1. CoZn13 [C2/m], r2SCAN structure, axes c < b < a: LAK + Boltzmann transport with a constant mean free path (remark: the same calculation in r2SCAN missed its lab check) apparent carrier concentration from the magnitude of the mean Hall coefficient at 295 K 2.33 ×10²² cm⁻³, carrier Hall mobility normalised to a mean free path of 1 nm at 295 K 1.40 cm²/(V s)
2. orthorhombic ZnNi2La2 [Immm], r2SCAN-relaxed structure, a < b < c: LAK + Boltzmann transport with a constant mean free path (remark: the same calculation in r2SCAN missed its lab check) apparent carrier concentration from the magnitude of the mean Hall coefficient at 295 K 7.75 ×10²² cm⁻³, carrier Hall mobility normalised to a mean free path of 1 nm at 295 K 0.477 cm²/(V s)
3. orthorhombic AuCa [Cmcm], r²SCAN geometry, a < c < b setting: LAK + Boltzmann transport with a constant mean free path (remark: the same calculation in r2SCAN missed its lab check) apparent carrier concentration from the magnitude of the mean Hall coefficient at 295 K 9.37 ×10²² cm⁻³, carrier Hall mobility normalised to a mean free path of 1 nm at 295 K 0.474 cm²/(V s)
4. orthorhombic FeTaP [Pnma], relaxed using the r2SCAN functional, b the shortest axis and c the longest: PBEsol + Boltzmann transport with a constant mean free path (remark: the same calculation in r2SCAN missed its lab check) apparent carrier concentration from the magnitude of the mean Hall coefficient at 295 K 1.70 ×10²² cm⁻³, carrier Hall mobility normalised to a mean free path of 1 nm at 295 K 0.955 cm²/(V s)
5. Heusler YPd2Pb [Fm-3m], r2SCAN structure: r²SCAN with spin–orbit coupling + Boltzmann transport with a constant mean free path (remark: the same calculation in r2SCAN missed its lab check; the lattice has imaginary phonons at 295 K in one or more functionals) apparent carrier concentration from the magnitude of the mean Hall coefficient at 295 K 1.94 ×10²² cm⁻³, carrier Hall mobility normalised to a mean free path of 1 nm at 295 K 2.21 cm²/(V s)
6. cubic Ir7Sc4Ge6 [Im-3m], r²SCAN geometry: r²SCAN + Boltzmann transport with a constant mean free path (remark: this method missed its lab check; the bands' parts of the mean Hall coefficient nearly cancel, so unequal scattering could change even its sign) apparent carrier concentration from the magnitude of the mean Hall coefficient at 295 K 9.55 ×10²² cm⁻³, carrier Hall mobility normalised to a mean free path of 1 nm at 295 K 0.258 cm²/(V s)
7. monoclinic molybdenum diarsenide (MoAs2) [C2/m], r2SCAN-relaxed structure, b < c < a: PBEsol + Boltzmann transport with a constant mean free path (remark: the same calculation in r2SCAN missed its lab check; so anisotropic that a polycrystal's value can lie far from the mean) apparent carrier concentration from the magnitude of the mean Hall coefficient at 295 K 1.86 ×10²² cm⁻³, carrier Hall mobility normalised to a mean free path of 1 nm at 295 K 1.36 cm²/(V s)
8. rhombohedral Pb2Rh3S2 [R-3m], r²SCAN geometry: PBEsol + Boltzmann transport with a constant mean free path (remark: the same calculation in r2SCAN missed its lab check) apparent carrier concentration from the magnitude of the mean Hall coefficient at 295 K 1.23 ×10²² cm⁻³, carrier Hall mobility normalised to a mean free path of 1 nm at 295 K 2.38 cm²/(V s)
9. tetragonal dizirconium silicide (Zr2Si) [I4/mcm], r²SCAN geometry: r²SCAN with spin–orbit coupling + Boltzmann transport with a constant mean free path (remark: the same calculation in r2SCAN missed its lab check; so anisotropic that a polycrystal's value can lie far from the mean) apparent carrier concentration from the magnitude of the mean Hall coefficient at 295 K 2.17 ×10²² cm⁻³, carrier Hall mobility normalised to a mean free path of 1 nm at 295 K 1.49 cm²/(V s)
10. CuS2 [Pnnm], r2SCAN structure, axes c < a < b: r²SCAN + Boltzmann transport with a constant mean free path (remark: this method missed its lab check) apparent carrier concentration from the magnitude of the mean Hall coefficient at 295 K 3.70 ×10²² cm⁻³, carrier Hall mobility normalised to a mean free path of 1 nm at 295 K 1.38 cm²/(V s)
11. tetragonal RhTi2 [I4/mmm], r²SCAN geometry: r²SCAN with spin–orbit coupling + Boltzmann transport with a constant mean free path (remark: the same calculation in r2SCAN missed its lab check) apparent carrier concentration from the magnitude of the mean Hall coefficient at 295 K 8.06 ×10²² cm⁻³, carrier Hall mobility normalised to a mean free path of 1 nm at 295 K 0.516 cm²/(V s)
12. hexagonal Zn3Ni2Ca [P6/mmm], r²SCAN geometry: HSE06 + Boltzmann transport with a constant mean free path (remark: the same calculation in r2SCAN missed its lab check; may not be converged; so anisotropic that a polycrystal's value can lie far from the mean) apparent carrier concentration from the magnitude of the mean Hall coefficient at 295 K 9.61 ×10²² cm⁻³, carrier Hall mobility normalised to a mean free path of 1 nm at 295 K 0.558 cm²/(V s)
13. SrRu4Sb12 [Im-3], r2SCAN structure: r²SCAN with spin–orbit coupling + Boltzmann transport with a constant mean free path (remark: the same calculation in r2SCAN missed its lab check; may not be converged) apparent carrier concentration from the magnitude of the mean Hall coefficient at 295 K 9.45 ×10²² cm⁻³, carrier Hall mobility normalised to a mean free path of 1 nm at 295 K 0.112 cm²/(V s)
14. orthorhombic PdLa [Cmcm], r²SCAN geometry, a < c < b setting: PBEsol + Boltzmann transport with a constant mean free path (remark: the same calculation in r2SCAN missed its lab check) apparent carrier concentration from the magnitude of the mean Hall coefficient at 295 K 18.8 ×10²² cm⁻³, carrier Hall mobility normalised to a mean free path of 1 nm at 295 K 0.266 cm²/(V s)
15. orthorhombic Ni13Lu4C4 [Cmmm], at the r2SCAN equilibrium geometry, lattice constants ordered c < a < b: r²SCAN with spin–orbit coupling + Boltzmann transport with a constant mean free path (remark: the same calculation in r2SCAN missed its lab check) apparent carrier concentration from the magnitude of the mean Hall coefficient at 295 K 5.11 ×10²² cm⁻³, carrier Hall mobility normalised to a mean free path of 1 nm at 295 K 0.467 cm²/(V s)
16. orthorhombic Hg2Sr [Imma], r2SCAN-relaxed structure, a < b < c: r²SCAN + Boltzmann transport with a constant mean free path (remark: this method missed its lab check) apparent carrier concentration from the magnitude of the mean Hall coefficient at 295 K 2.37 ×10²² cm⁻³, carrier Hall mobility normalised to a mean free path of 1 nm at 295 K 1.43 cm²/(V s)